Calculated properties

1. tetragonal BaMg2Sn2 [No. 129]: r2SCAN interband ε2 (3 eV) 18, interband ε2 (5 eV) 4.6
2. LiMnScCl6 [P-31c]: r2SCAN+U electron mass (in the ab plane) 3.8 m_e, electron mass (along c) 17 m_e